DFT results

formula	symmetry	functional	volume [Å³/atom]
Mg3Si9B36C	R3m	r2SCAN meta-GGA	9.8
tetragonal SrGdFe4C4	P4/mmm	r2SCAN meta-GGA	12.1